Simulation summary

Calculations on MgPbSe2 (space group Cm) with GGA-PBEsol yield a direction-averaged hole mass m_h (harmonic mean) of 0.580 m_0 and a ΔE vs. C2/m order of -9.450 meV/atom.

With rSCAN, we obtain for SbV2 (space group I4/mmm) a heat of formation of -0.07 eV atom⁻¹.

Calculations on AsPd2Rh2Sb (space group P4mm) (-1% strain applied along the [110] axis) with r²SCAN yield a mean lateral strain ε_lat of 0.288 %.

Calculations on C2HfN2W3 (space group R-3m) with GGA-PBEsol yield a mean atomic volume of 10.6 A^3/atom.

Calculations on AgAu4Sn (space group C2/m) with PET-MAD-S 1.6 (machine-learned potential) yield a bulk modulus B of 100 GPa.

With HSE06, we obtain for Pb4Se2SnTe3 (space group Imm2) (biaxial ε_∥ = +4.5%, (010) plane) a computed smallest direct gap of 0.983 eV, an E(ε) − E(0) of 26.73 meV/atom and a direction-averaged in-plane stress σ_ip (positive for tension) of 2.604 GPa.

With PBEsol+DMFT, we obtain for GeLaNV (space group P4/nmm) a largest long-lived d-shell local moment in the paramagnetic state of 0.328 μ_B, a largest instantaneous d-shell magnetic moment of 1.942 μ_B and a m*/m_band of 1.267.

Calculations on ZrPdNiAl (space group P-6m2) with r²SCAN yield a volumetric mass density of 7.430 g/cm³, a nearest-neighbor distance averaged over all atoms of 2.574 angstrom, a lattice constant a of 4.175 angstrom, a unit cell dimension c of 8.391 angstrom and an average distance from the Zr site to the atoms in its nearest-neighbour shell of 2.872 angstrom.

With r²SCAN, we obtain for Mg4AgAl3 (space group P4/mmm) a near-Fermi-level density of states (DOS, window half-width ≈ 0.2 eV) of 0.334 states/eV per atom, a Hill shear modulus of 33.63 GPa, an E_VRH of 85.40 GPa, an elastic constant C11 of 106.9 GPa, an elastic constant C12 of 29.39 GPa and an elastic constant C13 of 45.19 GPa.

Calculations on Pu3Sn (space group P4mm) (+1.5% biaxial strain in the (100) plane) with GGA-PBEsol yield a unit cell dimension c of 4.641 angstrom, a volumetric mass density of 14.81 g/cm³, a nearest-neighbor distance averaged over all atoms of 3.180 angstrom, a d_min(Pu–first shell) of 3.157 angstrom, a d_max from Pu to its first coordination shell of 3.322 angstrom and a (100) out-of-plane strain of -1.470 %.

With HSE06, we obtain for CsFrH2Pt (space group P4/nmm) a ΔE vs. P4/mmm order of -0.597 meV/atom.

Calculations on AlRu2Ti3 (space group P4/mmm) (fixed Ti3Cu2Al cell) with PET-OMat-S (machine-learned potential) yield an elastic constant C44 of 49.21 GPa, a Poisson's ratio (Hill) of 0.345, an aggregate compressional wave velocity V_P of 5.649 km s⁻¹, a polycrystalline shear wave velocity of 2.747 km s⁻¹ and a θ_D from the mean sound velocity of 372.8 K.